We ran DFT-PBE on the InSn (010) surface [Cmme, no. 67] (6.9 Å thick film) and found that its surface energy is 0.37 J/m².
We ran DFT-PBE on the Mg₂AgCuAs₂ (001) surface [P4̄m2, no. 115] (6.6 Å thick film) and found that its surface energy is 0.51 J/m².
When the Ta₃Ge₄Si₂ (001) surface [C2, no. 5] (13.4 Å thick film) is calculated with MS2 (remark: doubtful: it includes the strain energy of another functional's geometry), the surface energy is 2.34 J/m².
We ran DFT-PBE on the (100) surface of Ni2GaBi [Pmn21] (4.0 Å film) and found that its surface energy is 0.99 J/m².
When the ZrSi₂ (001) surface [Cmcm, no. 63] (3.7 Å thick film) is calculated with DFT-r2SCAN (remark: doubtful: it includes the strain energy of another functional's geometry), the surface energy is 1.63 J/m².
We ran DFT-PBE on the ordered GaAs₀.₅Sb₀.₅ (112̄0) surface [R3m, no. 160] (10.4 Å thick film) (remark: doubtful: it includes the strain energy of another functional's geometry) and found that its surface energy is 0.42 J/m².
When the rock-salt ScP (001) surface (8.0 Å thick film) is calculated with DFT-r2SCAN (remark: doubtful: it includes the strain energy of another functional's geometry), the surface energy is 0.84 J/m².
Experimentally, Pd (fcc, Fm-3m) has a mean surface energy of 2.1 J/m². When the face-centered cubic Pd (111) surface (13.4 Å thick film) is calculated with EAM (force field), the surface energy is 1.22 J/m².
We ran PET-OMAD-S (machine-learned potential) on the (11-20) surface of CaZrBi2 [R-3m] (4.3 Å film) and found that its surface energy is 0.63 J/m².
We ran PET-MAD-S 1.6 (machine-learned potential) on the ordered Cd₀.₅Zn₀.₅Se (112̄0) surface [P3m1, no. 156] (8.2 Å thick film) and found that its surface energy is 0.30 J/m².
When the (010) surface of RuCoCuAl3 [Amm2] (6.2 Å film) is calculated with DFT-PBEsol (remark: doubtful: it includes the strain energy of another functional's geometry), the surface energy is 2.02 J/m².
When the BiS₂ (001) surface [C2/m, no. 12] (22.0 Å thick film) is calculated with TPSS (remark: doubtful: it includes the strain energy of another functional's geometry), the surface energy is 0.14 J/m².
We ran DFT-PBE on the wurtzite ZnO (101̄0) surface (5.7 Å thick film) and found that its surface energy is 0.77 J/m².
When the In₂GaSb₂As (010) surface [Imm2, no. 44] (13.3 Å thick film) is calculated with PET-OMAD-S (machine-learned potential), the surface energy is 0.42 J/m².
When the orthorhombic Ag₃Sn (100) surface (4.8 Å thick film) is calculated with DFT-PBEsol, the surface energy is 0.79 J/m².
When the GaAl₂PAs₂ (112̄0) surface [P3m1, no. 156] (7.9 Å thick film) is calculated with r2SCAN+D3(BJ) (remark: doubtful: it includes the strain energy of another functional's geometry), the surface energy is 0.99 J/m².
We ran DFT-PBE on the (110) surface of Fe2PtPd [Pmmm] (8.7 Å film) (remark: doubtful: it includes the strain energy of another functional's geometry) and found that its surface energy is 1.85 J/m².
We ran MACE-MPA-0 (machine-learned potential) on the PtCu₅ (100) surface [C2/m, no. 12] (10.5 Å thick film) and found that its surface energy is 1.45 J/m².
In the lab, Co (Fm-3m) shows a mean surface energy of 1.95 J/m² (solid at melting point). We ran PW91 on the fcc Co (001) surface (7.0 Å thick film) (remark: doubtful: it includes the strain energy of another functional's geometry) and found that its surface energy is 2.49 J/m².
When the (11-20) surface of Hg [P63/mmc] (6.5 Å film) is calculated with DFT (LDA), the surface energy is 1.15 J/m².
We ran DFT-PBE on the (101) surface of TaSi2 [I4/mmm] (9.1 Å film) and found that its surface energy is 2.07 J/m².
We ran DFT-PBE on the ordered PbSe₀.₆Te₀.₄ (100) surface [C2/m, no. 12] (12.7 Å thick film) (remark: doubtful: it includes the strain energy of another functional's geometry) and found that its surface energy is 0.28 J/m².
When the PbSiGe₂ (112̄0) surface [P3m1, no. 156] (4.2 Å thick film) is calculated with DFT-PBE, the surface energy is 0.53 J/m².
When the Na₂PdC₂ (112̄0) surface [P3̄m1, no. 164] (8.9 Å thick film) is calculated with PET-MAD-S 1.6+D3(BJ) (machine-learned potential), the surface energy is 0.62 J/m².
We ran DFT-PBEsol on the LiFeAs (100) surface [P4/nmm, no. 129] (5.6 Å thick film) (remark: doubtful) and found that its surface energy is 1.58 J/m².
We ran PET-OMat-S (machine-learned potential) on the Sn₄As₃ (101̄1) surface [R3̄m, no. 166] (3.6 Å thick film) and found that its surface energy is 0.47 J/m².
We ran PET-OMAD-S (machine-learned potential) on the CdSnPAs (112̄0) surface [R3m, no. 160] (6.4 Å thick film) and found that its surface energy is 0.49 J/m².
When the (110) surface of Ni2GeSi [Pmm2] (9.1 Å film) is calculated with DFT-PBE, the surface energy is 0.74 J/m².
When the (001) surface of Co2SbAsS2 [P21] (17.2 Å film) is calculated with DFT-PBE, the surface energy is 0.84 J/m².
When the (10-11) surface of Ti3O2 [R-3c] (8.4 Å film) is calculated with MACE-MPA-0 (machine-learned potential), the surface energy is 1.71 J/m².
We ran DFT-PBE on the (10-10) surface of wurtzite CdSe [P63mc] (7.4 Å film) (remark: doubtful: it includes the strain energy of another functional's geometry) and found that its surface energy is 0.23 J/m².
When the In₂BAs₃ (112̄0) surface [P3m1, no. 156] (4.1 Å thick film) is calculated with PET-MAD-S 1.6 (machine-learned potential), the surface energy is 0.23 J/m².